When B1 Cu1 S2 in P21, no. 4 is calculated with r2SCAN meta-GGA, the calculated density is 4.08 g/cm³, the energy above the convex hull of competing phases is 21 meV atom⁻¹ and the E_coh is 4.42 eV per atom. We ran r2SCAN+U on PdCr2O6 in Cmmm (remark: the magnetic order is undecided) and found that its total magnetic moment per atom is 0.4 Bohr magnetons per atom. We ran r2SCAN+U on Ba14 Gd1 K1 Ni16 O32 in Pm, no. 6 and found that its volume is 16 Å³/atom. When N4 Si2 W1 in P-6m2, no. 187 is calculated with HSE06 hybrid DFT, the calculated min. direct gap is 2.91 eV and the calculated energy gap including spin-orbit interaction is 2.54 eV. We ran r2SCAN meta-GGA on the (010) surface of Tl13Sb5O2 in P2/c (remark: on the second side of (010), O next to Sb, H to O) and found that its DFT-r2SCAN reaction barrier for H2O dissociation from the adsorbed molecular precursor is 0.51 eV, its r²SCAN barrier height E_b for dissociative chemisorption of gaseous H2O is 0.28 eV, its r2SCAN final-state (FS) energy of H2O split into neighbouring adsorbates is -0.06 eV and its transition-state energy E_TS for dissociative adsorption of H2O (r²SCAN) is 0.28 eV. We ran HSE06+D3 on Al2 Cd1 S3 Se1 in Pnma, no. 62 and found that its total magnetic moment per atom is 0.0 Bohr magnetons per atom. We ran r2SCAN+rVV10 on Sb2TeSe3 in P1 and found that its calculated density is 5.31 g/cm³, its energy above the convex hull of competing phases is 59 meV atom⁻¹ and its E_coh is 2.86 eV per atom. We ran r2SCAN meta-GGA on sodium tantalum niobium sulfide (NaTa14Nb4S4) in P4/mmm, no. 123 and found that its volume is 19 Å³/atom.